DFT results

Compound, Space group, Functional, Remark, Bulk-to-shear modulus ratio, Longitudinal sound velocity v_L [km s⁻¹], Transverse acoustic velocity [km s⁻¹], Mean acoustic wave velocity [km s⁻¹], Debye characteristic temperature [K], κ_min [W m⁻¹ K⁻¹]
tetragonal GaIrBa, "P4/nmm, tetragonal", r²SCAN+rVV10, "metallic, and in good metals electrons carry most of the heat", 1.58, 2.73, 1.60, 1.78, 178, 0.38